compound & symmetry & system & method & energy relative to the unstrained cell [meV/atom] & uniaxial stress, positive in tension [GPa] \\
\hline
YIn2GaO6 & R3 & +2% uniaxial deformation along [1-100] & PET-OMat-S+D3(BJ) (machine-learned potential) & 2.451 & 3.209 \\